[r²SCAN] CaIrSn in P4/nmm, ε_biax = +1.5% in the (001) plane: lowest ω_opt(Γ) (< 0 if imaginary) = 83.18 cm⁻¹
[optB86b-vdW] CaZnAgIn in F-43m: D(E) averaged from about 0.2 eV below to about 0.2 eV above E_F = 0.341 states/eV per atom, average Fermi velocity = 8.773 10⁵ m/s
[rev-vdW-DF2] CaAgSn in C2: D(E) averaged from about 0.4 eV below to about 0.4 eV above E_F = 0.331 states/eV per atom
[r²SCAN] Ti3Pb in P6_3/mmc: formation enthalpy = -0.12 eV/atom